Calculated properties

Q: What does PBE give for Sn3CGe2 (space group I-4m2)?
A: The electronic density of states near the Fermi level (within about 0.2 eV) is 0.183 states/eV per atom.

Q: What does PBEsol give for CrHfMo2 (space group P2/m) (strained +3.38% in shear between [010] and [100])?
A: The electronic density of states near the Fermi level (within about 0.2 eV) is 0.842 states/eV per atom, the ⟨vF⟩ is 4.416 10⁵ m/s, the E_strained − E_unstrained is 4.495 meV atom⁻¹ and the shear stress is 2.824 GPa.

Task: estimate the PBEsol result for TaGa3 (space group I4/mmm).
Answer: electronic density of states near the Fermi level (within about 0.2 eV) 0.194 states/eV per atom, ⟨vF⟩ 3.753 10⁵ m/s, polarization-averaged intraband plasma energy 2.625 eV, intraband plasma frequency ωp (E ∥ ab) 2.628 eV, intraband plasma frequency ωp (E ∥ c) 2.618 eV and direction-averaged resistivity scaling figure of merit (ρ0λ) 37.45 10⁻¹⁶ Ω m²

Task: estimate the r2SCAN result for CuF2Na (space group P4/mmm) (remark: doubtful).
Answer: electronic density of states near the Fermi level (within about 0.2 eV) 0.087 states/eV per atom

Q: What does r2SCAN give for AuMgP (space group P-62m) (using the MgAgP cell parameters)?
A: The electronic density of states near the Fermi level (within about 0.2 eV) is 0.103 states/eV per atom.

Q: What does r2SCAN give for Hg6MgV (space group P-6m2)?
A: The electronic density of states near the Fermi level (within about 0.2 eV) is 0.586 states/eV per atom, the DOS spin polarization near EF is 43.66 % and the maximum site-projected spin moment is 2.899 μB.

Task: estimate the RPBE result for FeMnPd6 (space group P4/mmm) (using the MnFeNi6 cell parameters).
Answer: electronic density of states near the Fermi level (within about 0.2 eV) 0.592 states/eV per atom, DOS spin polarization near EF -4.30 % and maximum site-projected spin moment 3.450 μB

Task: estimate the MS2 result for InSi2Sr (space group P4/mmm) (at a pressure of 0.5 GPa).
Answer: electronic density of states near the Fermi level (within about 0.2 eV) 0.428 states/eV per atom

Q: What does LDA (VWN) give for A15 PbV3 (+1.6% [111] uniaxial strain, lateral dimensions fixed)?
A: The electronic density of states near the Fermi level (within about 0.2 eV) is 1.415 states/eV per atom.

Task: estimate the r2SCAN+D3(BJ) result for CdN2Si (space group P-6m2) (using the ZnSiN2 cell parameters).
Answer: electronic density of states near the Fermi level (within about 0.2 eV) 0.340 states/eV per atom and ⟨vF⟩ 5.746 10⁵ m/s

Q: What does PBEsol give for CoFeMn2Ti2V2 (space group P4mm) (+2% [001] uniaxial strain, lateral dimensions fixed)?
A: The electronic density of states near the Fermi level (within about 0.2 eV) is 0.634 states/eV per atom, the DOS spin polarization near EF is 31.62 %, the maximum site-projected spin moment is 0.608 μB, the E_strained − E_unstrained is 5.316 meV atom⁻¹ and the uniaxial stress (+ tensile, − compressive) is 7.341 GPa.

Task: estimate the optB88-vdW result for Cu2IrN6Re (space group R-3).
Answer: electronic density of states near the Fermi level (within about 0.2 eV) 0.610 states/eV per atom

Task: estimate the SCAN result for Pt3Ru5 (space group P-6m2) (+0.8% equibiaxial strain in (0001)).
Answer: electronic density of states near the Fermi level (within about 0.2 eV) 1.077 states/eV per atom

Task: estimate the PBE+D3(BJ) result for Pt3Se2Te4 (space group C2/m) (C2/m atomic arrangement with 50% mixed pairs).
Answer: electronic density of states near the Fermi level (within about 0.2 eV) 0.348 states/eV per atom and energy per atom referenced to the Cm atomic arrangement 5.763 meV atom⁻¹

Q: What does PBE give for C4MoTaZr2 (space group C2/m) (+1.5% equibiaxial strain in (100))?
A: The electronic density of states near the Fermi level (within about 0.2 eV) is 0.381 states/eV per atom, the E_strained − E_unstrained is 8.733 meV atom⁻¹ and the avg. in-plane stress (+ = tension) is 7.730 GPa.

Task: estimate the vdW-DF-C09 result for Co2FeNi (space group P4/mmm) (using the FePt2Ni cell parameters).
Answer: electronic density of states near the Fermi level (within about 0.2 eV) 1.239 states/eV per atom, ⟨vF⟩ 2.749 10⁵ m/s, DOS spin polarization near EF -73.61 % and maximum site-projected spin moment 2.928 μB